First-principles data

elementary step MoO$_{2}$I$_{2}$* + Al* → MoO$_{2}$I* + AlI* on Mo(321) by harmonic transition-state theory on rev-vdW-DF2 (remark: this method missed its lab check on barriers) → log10 of the forward rate constant in s⁻¹ at 200 °C, per site at unit coverages 7.3, log10 of the forward rate constant in s⁻¹ at 300 °C, per site at unit coverages 8.1, log10 of the forward rate constant in s⁻¹ at 400 °C, per site at unit coverages 8.7, log10 of the reverse reaction rate per site in s⁻¹ at unit coverages and 300 °C 9.7
reaction CH3C(CH2)C(CH2)(CH3)O* → dmbd* + O* on Ru(0001), dmbd: 2,3-dimethylbutadiene by harmonic transition-state theory on r2SCAN+rVV10//rev-vdW-DF2 (remark: the same calculation in rev-vdW-DF2 missed its lab check on barriers) → decadic logarithm of the forward rate coefficient in s⁻¹ at 200 °C 8.8, decadic logarithm of the forward rate coefficient in s⁻¹ at 300 °C 9.5, decadic logarithm of the forward rate coefficient in s⁻¹ at 400 °C 10.1, log10 of the reverse reaction rate per site in s⁻¹ at unit coverages and 300 °C -3.9